Calculated properties

Formula	Symmetry	Case	Theory	Remark	Result
cubic calcium difluoride	-	native F interstitial (F_i), total magnetization (μB): 1 for q = 0, 0 for q = -1	HISS	such values missed their lab check	relaxation energy (charge 0, from the geometry of charge -1) 2.19 eV; Huang Rhys factor (charge 0, from the geometry of charge -1) 48; effective phonon energy (charge 0, along the 0/-1 configuration coordinate) 42 meV; relaxation energy (charge -1, from the geometry of charge 0) 2.87 eV; Huang Rhys factor (charge -1, from the geometry of charge 0) 69; effective phonon energy (charge -1, along the 0/-1 configuration coordinate) 39 meV
rhenium (Re)	P6_3/mmc	free-standing 0.89 nm thick (0001) film, 4-atomic-layer film with current flowing along [11-20] at 300 K	DFT (r2SCAN)	not checked against measurements	ballistic conductance per width 12.5 G₀/nm; ballistic conductance per cross-sectional area 1.09 ×10¹⁵ S/m²; ratio to the bulk's ballistic conductance per area 0.978; ratio to the bulk's conductivity (at the same constant relaxation time) 1.22
zeta-diniobium pentoxide	-	Rh at the Nb position (Rh_Nb)	DD-RSH-CAM	less sure for a partly filled d or f shell	transition level above valence band (+2/+1) 1.46 eV; transition level below conduction band (+2/+1) 3.35 eV; transition level above valence band (-1/-2) 2.42 eV; transition level below conduction band (-1/-2) 2.39 eV
tantalum disilicide (TaSi2)	P6_222	H trapped at a vacancy of Ta	DFT (r2SCAN)	not checked against measurements	log10 of the vacancies per host atom needed to trap half of the H (100 °C) -8.8; log10 of the vacancies per host atom needed to trap half of the H (400 °C) -5.2; log10 of the vacancies per host atom needed to trap half of the H (800 °C) -3.6
hydroxylated (0001) surface of α-quartz SiO2 (geminal silanols, 9.7 OH/nm²)	-	ordered monolayer of the aminosilane C15H36N2Si (O-H* + R-SiMe2(NMe2) → O-SiMe2R* + HNMe2, R = 11-aminoundecyl), Γ = 2.44 molecules nm⁻², 2/cell	r2SCAN+rVV10 on rev-vdW-DF2 geometries	not checked against measurements	reaction energy per molecule (from the uncoated surface and the gas, negative if favourable) -1.23 eV
wurtzite aluminium nitride	-	Ti–C defect pair (Ti_Al–C_N), charge +1, spin 1/2, about C3v symmetry, nucleus: N with 4 Al at 1.89 to 1.90 Å, 3.0 Å from the atom with the most spin, mean of 3 alike	PBEsol on HSE06 geometries	-	isotropic ¹⁴N hyperfine coupling a 2.78 MHz; axial ¹⁴N hyperfine coupling b (A∥ = a + 2b) 3.51 MHz; quadrupole coupling eQVzz/h of ¹⁴N 0.47 MHz; net spin on the atom (in its Voronoi cell) 0.067 electrons
Cu2O(111) (clean surface)	-	surface O atom (bonded to Cu, and to C and Zn of the adsorbate; 1.1 Å above the adsorbate-free surface's top heavy atom) beside reacted ZnEt2 (split into C2H5Zn (on Cu and O) and C2H5O (with O from the slab, with no bond to the surface)), adsorbed at a surface density of 0.81 × 10¹⁴ per cm²	r2SCAN ΔSCF on r2SCAN+rVV10 geometries	its lab check passed, but had no case like this; another termination may be more stable; the surface is metastable, as it has a lower form; includes a rearrangement of the slab; other products may be lower	core-level O 1s binding energy (from the vacuum level of the adsorbate-free surface, calibrated to one measured line) 536.62 eV; core-level O 1s binding-energy shift (relative to the substrate's own line) 0.89 eV; initial-state part of the O 1s shift (relative to the substrate's own line) -0.18 eV; final-state (screening) part of the O 1s shift (relative to the substrate's own line) 1.07 eV
elementary step N2H4* → NH2NH* + H* on F-covered Mo(321) with 10.8 preadsorbed F atoms per nm²	-	slab cell with a surface area of 1.11 nm²	harmonic transition-state theory on RPBE//rev-vdW-DF2	-	log10 of the backward rate constant in s⁻¹ (300 °C, per site at unit coverages) 4.1